Compound  Symmetry  Theory  Remark  Formation energy [eV/atom]
BaNb7O9  P4/mmm  hybrid DFT (HSE06)  -  -2.40
Cr2NiCu  P4/mmm  DFT (LDA)  -  0.18
W3Si4  I4/mmm  DFT-PBEsol  -  -0.39
MgMnCu2N  P4/mmm  TM  -  0.07
Au3 O4 V1  I-42m  SCAN+rVV10  doubtful: it includes the strain energy of another functional's geometry  -0.66
Al1 In1 Mg1 O6 Si1  R3  DFT (r2SCAN)  -  -2.77
Al2 Mg1 O6 Pb1  R3  RPA@r²SCAN  -  -2.55
As1 Ca1 O6 V1  P312  vdW-DF  doubtful: it includes the strain energy of another functional's geometry  -2.11
Sn3 Tl1 Y12  P4/mmm  r²SCAN-L  -  -0.33
C2 Si1 Zr1  R3m  r²SCAN+rVV10  -  0.30
Cd1 Se3 Zn2  Cmc2<sub>1</sub>  hybrid DFT (HSE06)  -  -0.83
Sb1 Se2  R-3m  PET-OMAD-S (machine-learned potential)  doubtful: it includes the strain energy of another functional's geometry  -0.16
ordered Mg<sub>0.125</sub>Hg<sub>0.5</sub>Zn<sub>0.375</sub>S  P3m1  GAM  doubtful: it includes the strain energy of another functional's geometry  -0.32
barium nickel trioxide  Pm-3m  hybrid DFT (HSE06)  doubtful  -1.43
Al4 Nb1 Ni2 Pt1  R3m  DFT (r2SCAN)  -  -0.60
Al4 In2 P3 Sb3  P3m1  TM  -  -0.14
S6 Te2 V1 W3  Imm2  r²SCAN+D3(BJ)  -  -0.77
Mo1 Rh6 Sn1  P4/mmm  DFT (LDA)  doubtful: it includes the strain energy of another functional's geometry  -0.30
Al4 Ir3 Pt1  P2/m  RPA@r²SCAN  -  -0.85
Ni3Au2CuSn2  Pm  vdW-DF-cx  doubtful: it includes the strain energy of another functional's geometry  -0.08
C3 Ti2 V2  C2/m  OFR2  doubtful: it includes the strain energy of another functional's geometry  -0.85
Ge2 Hf1 Ru4 Si2 Zr2  Immm  PET-OMat-S (machine-learned potential)  -  -0.70
Ta3NbW2Ru2  Pmm2  DFT (LDA)  doubtful: it includes the strain energy of another functional's geometry  -0.24
Re1 S2 Se2 Sn1  C2/m  rVV10  doubtful: it relaxed to a cell whose proportions differ from the given one's by over 8%  -0.26